Calculations on F on a 3-fold site in a 3.2 nm HfO2 film over a 1.3 nm SiO2 interfacial layer with a +0.2 V dipole layer with VASP (PBEsol, Makov-Payne) yield an E_binding of 0.000 eV, a log10 threshold voltage drift (mV) of -0.869, a log10(J_gate in A/cm2) of -4.01 and a log10 of the burst (telegraph) noise in µV of 2.29.